Simulation summary

r2SCAN meta-GGA run on a-InGaZnO4 (cooling rate 270 K/ps), O atom (bonded to 1 Ga and 2 Zn; 3.02 Å from the defect) at interstitial H (charge +1; as a hydroxyl; nearest metals Zn at 2.4 Å, Zn at 2.5 Å, Ga at 2.6 Å, In at 2.8 Å and Zn at 2.8 Å) (remark: such values missed their lab check; a learned potential made the glass; includes a lasting rearrangement of the glass) finished: nuclear quadrupole coupling constant C_Q of ¹⁷O = 5.53 MHz, ηQ = 0.31